Simulation summary

the CH3C(CH2)O* fragmentation step giving CH3CO* + CH2* on an Cu(111) slab was studied in harmonic transition-state theory on optB88-vdW//rev-vdW-DF2 (remark: the same calculation in rev-vdW-DF2 missed its lab check on barriers), where its log10 of the forward rate constant in s⁻¹ (200 °C) equals -3.7, its log10 of the forward rate constant in s⁻¹ (300 °C) equals -0.8, its log10 of the forward rate constant in s⁻¹ (400 °C) equals 1.3 and its log10 of the backward rate constant in s⁻¹ (300 °C, per site at unit coverages) equals 10.7.

the reaction SiCl2F* → SiCl2* + F* on Si-terminated MnP-type RhSi(011) (axes b < a < c) was studied in harmonic transition-state theory on optB88-vdW//rev-vdW-DF2 (remark: the same calculation in rev-vdW-DF2 missed its lab check on barriers), where its log10 of the forward rate constant in s⁻¹ (200 °C) equals 9.3, its log10 of the forward rate constant in s⁻¹ (300 °C) equals 9.9, its log10 of the forward rate constant in s⁻¹ (400 °C) equals 10.3 and its log10 of the backward rate constant in s⁻¹ (300 °C, per site at unit coverages) equals 5.5.

Within harmonic transition-state theory on optB88-vdW//rev-vdW-DF2, the elementary step *MoO2 → *MoO + *O on tetragonal-phase MoSi2(110) with mixed Mo/Si termination (remark: the same calculation in rev-vdW-DF2 missed its lab check on barriers) is found to have a log10 of the forward rate constant in s⁻¹ (200 °C) of -2.3, a log10 of the forward rate constant in s⁻¹ (300 °C) of 0.3, a log10 of the forward rate constant in s⁻¹ (400 °C) of 2.1 and a log10 of the backward rate constant in s⁻¹ (300 °C, per site at unit coverages) of 8.5.

Within harmonic transition-state theory on RPBE//rev-vdW-DF2, CH3C(CH)(CH3)NH2(ads) → CH3C(C)(CH3)NH2(ads) + H(ads) on the Rh(111) surface is found to have a log10 of the forward rate constant in s⁻¹ (200 °C) of 9.8, a log10 of the forward rate constant in s⁻¹ (300 °C) of 10.4, a log10 of the forward rate constant in s⁻¹ (400 °C) of 10.8 and a log10 of the backward rate constant in s⁻¹ (300 °C, per site at unit coverages) of 7.6.

Within harmonic transition-state theory on optB88-vdW//rev-vdW-DF2, H transfer from adsorbed CH3CH2CH3 to the Ni/Si-terminated NiSi(010) surface (unit cell with b < a < c) to give CH3CH2CH2* and H* (remark: the same calculation in rev-vdW-DF2 missed its lab check on barriers) is found to have a log10 of the forward rate constant in s⁻¹ (200 °C) of -1.1, a log10 of the forward rate constant in s⁻¹ (300 °C) of 1.1, a log10 of the forward rate constant in s⁻¹ (400 °C) of 2.7, a log10 of the backward rate constant in s⁻¹ (300 °C, per site at unit coverages) of -2.6 and a log10 of the reaction probability per collision from the gas (300 °C) of -10.8.

Within harmonic transition-state theory on rev-vdW-DF2, CH3CHI(ads) → CH2CHI(ads) + H(ads) on the Ru(0001) surface (remark: this method missed its lab check on barriers; a reactant or product has no intact minimum; further bonds break past the saddle) is found to have a log10 of the forward rate constant in s⁻¹ (200 °C) of 13.0, a log10 of the forward rate constant in s⁻¹ (300 °C) of 13.1 and a log10 of the forward rate constant in s⁻¹ (400 °C) of 13.1.

Within harmonic transition-state theory on optB88-vdW//rev-vdW-DF2, the reaction SiHOC(CH3)(CHC(CH3)(O))* → acac* + SiH* on Co/Si-terminated CoSi(100) (acac: acetylacetonate) (remark: the same calculation in rev-vdW-DF2 missed its lab check on barriers; the barrier may be too low, as DFT didn't follow the whole path) is found to have a log10 of the forward rate constant in s⁻¹ (200 °C) of 2.4, a log10 of the forward rate constant in s⁻¹ (300 °C) of 4.4, a log10 of the forward rate constant in s⁻¹ (400 °C) of 5.8 and a log10 of the backward rate constant in s⁻¹ (300 °C, per site at unit coverages) of 6.7.

Within harmonic transition-state theory on rev-vdW-DF2, the reaction cyclo[C(CH2CH3)(SiCl2)CHCHCHCH]* → cyclo[C(CH2CH3)(SiCl)CHCHCHCH]* + Cl* on Si-terminated NiSi2(111) (remark: this method missed its lab check on barriers) is found to have a log10 of the forward rate constant in s⁻¹ (200 °C) of 5.0, a log10 of the forward rate constant in s⁻¹ (300 °C) of 6.3, a log10 of the forward rate constant in s⁻¹ (400 °C) of 7.3 and a log10 of the backward rate constant in s⁻¹ (300 °C, per site at unit coverages) of 2.8.